First-principles data

- gaseous GeCl3(NH2), name: aminotrichlorogermane: ωB97M-V//ωB97X-D3(BJ) N 2p contribution to the hole orbital after ionisation without geometry relaxation 80 %, Cl 3p contribution to the hole orbital after ionisation without geometry relaxation 16 %, RMS radius of the orbital vacated by vertical ionization 1.6 Å
- gaseous GaMe(NMe2)2, name: bis(dimethylamido)(methyl)gallium: ωB97M-V//ωB97X-D3(BJ) N 2p contribution to the hole orbital after ionisation without geometry relaxation 77 %, H 1s contribution to the hole orbital after ionisation without geometry relaxation 18 %, RMS radius of the orbital vacated by vertical ionization 2.3 Å
- gaseous SiF3(NiPr2), name: (diisopropylamino)trifluorosilane: ωB97M-V//ωB97X-D3(BJ) N 2p contribution to the hole orbital after ionisation without geometry relaxation 68 %, C 2p contribution to the hole orbital after ionisation without geometry relaxation 18 %, RMS radius of the orbital vacated by vertical ionization 1.6 Å
- gaseous Si2H5(NiPr2), name: (diisopropylamino)disilane: ωB97M-V//ωB97X-D3(BJ) N 2p contribution to the hole orbital after ionisation without geometry relaxation 64 %, C 2p contribution to the hole orbital after ionisation without geometry relaxation 12 %, Si 3p contribution to the hole orbital after ionisation without geometry relaxation 9 %, H 1s contribution to the hole orbital after ionisation without geometry relaxation 8 %, RMS radius of the orbital vacated by vertical ionization 1.9 Å
- gaseous GeMe3(NCO), name: (isocyanato)trimethylgermane: ωB97M-V//ωB97X-D3(BJ) N 2p contribution to the hole orbital after ionisation without geometry relaxation 40 %, C 2p contribution to the hole orbital after ionisation without geometry relaxation 28 %, O 2p contribution to the hole orbital after ionisation without geometry relaxation 23 %, RMS radius of the orbital vacated by vertical ionization 2.1 Å
- gaseous HfCl3(NEtMe), name: trichloro(ethylmethylamido)hafnium: ωB97M-V//ωB97X-D3(BJ) N 2p contribution to the hole orbital after ionisation without geometry relaxation 63 %, H 1s contribution to the hole orbital after ionisation without geometry relaxation 12 %, Hf 5d contribution to the hole orbital after ionisation without geometry relaxation 8 %, C 2p contribution to the hole orbital after ionisation without geometry relaxation 7 %, Cl 3p contribution to the hole orbital after ionisation without geometry relaxation 6 %, RMS radius of the orbital vacated by vertical ionization 1.7 Å
- gaseous AlF2(NH2), name: amidodifluoroaluminium: ωB97M-V//ωB97X-D3(BJ) N 2p contribution to the hole orbital after ionisation without geometry relaxation 92 %, Al 3p contribution to the hole orbital after ionisation without geometry relaxation 5 %, RMS radius of the orbital vacated by vertical ionization 1.1 Å
- gaseous GaCl2(NSi2H6), name: dichloro(disilylamido)gallium: ωB97M-V//ωB97X-D3(BJ) N 2p contribution to the hole orbital after ionisation without geometry relaxation 64 %, H 1s contribution to the hole orbital after ionisation without geometry relaxation 26 %, RMS radius of the orbital vacated by vertical ionization 1.9 Å
- gaseous AlH2(NMe2), name: (dimethylamido)dihydridoaluminium: ωB97M-V//ωB97X-D3(BJ) N 2p contribution to the hole orbital after ionisation without geometry relaxation 70 %, H 1s contribution to the hole orbital after ionisation without geometry relaxation 18 %, Al 3p contribution to the hole orbital after ionisation without geometry relaxation 7 %, RMS radius of the orbital vacated by vertical ionization 1.5 Å
- gaseous nHexNH2, name: hexylamine: ωB97M-V//ωB97X-D3(BJ) N 2p contribution to the hole orbital after ionisation without geometry relaxation 73 %, H 1s contribution to the hole orbital after ionisation without geometry relaxation 13 %, C 2p contribution to the hole orbital after ionisation without geometry relaxation 7 %, N 2s contribution to the hole orbital after ionisation without geometry relaxation 6 %, RMS radius of the orbital vacated by vertical ionization 1.4 Å
- gaseous InMe2(NMe2), name: (dimethylamido)dimethylindium: ωB97M-V//ωB97X-D3(BJ) N 2p contribution to the hole orbital after ionisation without geometry relaxation 72 %, H 1s contribution to the hole orbital after ionisation without geometry relaxation 18 %, In 5p contribution to the hole orbital after ionisation without geometry relaxation 5 %, RMS radius of the orbital vacated by vertical ionization 1.5 Å
- gaseous ZnH(NMe2), name: (dimethylamido)hydridozinc: ωB97M-V//ωB97X-D3(BJ) N 2p contribution to the hole orbital after ionisation without geometry relaxation 76 %, H 1s contribution to the hole orbital after ionisation without geometry relaxation 18 %, RMS radius of the orbital vacated by vertical ionization 1.5 Å
- gaseous AsCl2(NEtMe), name: dichloro(ethylmethylamino)arsine: ωB97M-V//ωB97X-D3(BJ) N 2p contribution to the hole orbital after ionisation without geometry relaxation 66 %, H 1s contribution to the hole orbital after ionisation without geometry relaxation 13 %, Cl 3p contribution to the hole orbital after ionisation without geometry relaxation 9 %, C 2p contribution to the hole orbital after ionisation without geometry relaxation 6 %, RMS radius of the orbital vacated by vertical ionization 1.7 Å
- gaseous BH(NH2)2, name: diaminoborane: ωB97M-V//ωB97X-D3(BJ) N 2p contribution to the hole orbital after ionisation without geometry relaxation 100 %, RMS radius of the orbital vacated by vertical ionization 1.6 Å
- gaseous GaCl2(NC4H8), name: dichloro(pyrrolidino)gallium: ωB97M-V//ωB97X-D3(BJ) N 2p contribution to the hole orbital after ionisation without geometry relaxation 69 %, H 1s contribution to the hole orbital after ionisation without geometry relaxation 12 %, C 2p contribution to the hole orbital after ionisation without geometry relaxation 7 %, Ga 4p contribution to the hole orbital after ionisation without geometry relaxation 4 %, RMS radius of the orbital vacated by vertical ionization 1.6 Å
- gaseous HCN, name: hydrogen cyanide: ωB97M-V//ωB97X-D3(BJ) N 2p contribution to the hole orbital after ionisation without geometry relaxation 52 %, C 2p contribution to the hole orbital after ionisation without geometry relaxation 44 %, hole-orbital weight outside the occupied free-atom shells (vertical ionization) 4 %, RMS radius of the orbital vacated by vertical ionization 1.0 Å